First-principles data

rhombohedral Nb1 Ni5 Sn5 Zr4 in R3m, No. 160, substitutional Cd impurity at the Sn site (CdSn) (site 5 of 5), 1 of 15 replaced by r2SCAN → lattice parameter a 4.300 Å, length of lattice vector c 52.73 Å, average nearest-neighbor distance at the 4-coordinate dopant site 2.706 Å, lattice volume change on a per-atom basis 0.004 %